| Formula | Space group | System | Method | Remark | Result |
|---|---|---|---|---|---|
| Cu (copper) | Fm3̄m, cubic | decohesion at a (111) layer of zinc atoms substituting for copper, 4.52 Zn atoms/nm² (1 per 4 primitive surface cells), charge-neutral supercell, cleaved between atomic layers 2.06 Å apart | PBEsol on rescaled r2SCAN geometries | the same calculation in r2SCAN missed its lab check | change in relaxed work of separation per Zn atom (bulk-to-surface segregation energy, negative if embrittling) -0.28 eV; relative change in relaxed cleavage energy compared with the pristine crystal -6.1 % |
| Si (silicon) | Fd3̄m, cubic | decohesion at a (111) layer of zinc atoms substituting for silicon, 1.95 Zn atoms/nm² (1 per 4 primitive surface cells), charge-neutral supercell, cleaved between atomic layers 2.36 Å apart | HSE06 on r2SCAN geometries | not checked against measurements; may depend on the slab's thickness; less certain, as the guest may lift the face's reconstruction | change in relaxed work of separation per Zn atom (bulk-to-surface segregation energy, negative if embrittling) -2.08 eV; relative change in relaxed cleavage energy compared with the pristine crystal -21.3 %; ideal work of separation to form two relaxed surfaces 2.41 J/m2 |